DFT results

We ran LDA + Kubo-Greenwood on PBEsol geometries on randomly placed Ca vacancies in CaSi2 [R-3m] (6.1 per 100 lattice sites, or 18% of the Ca sites, atoms at rest, averaged over directions) (remark: not checked against measurements; over 15% unsure, as the sampled cells differ) and found that its electrical resistivity in the T → 0 limit is 259 uOhm cm and its ρ$_{res}$/c (c = defect concentration) is 43 μΩ cm per % of sites.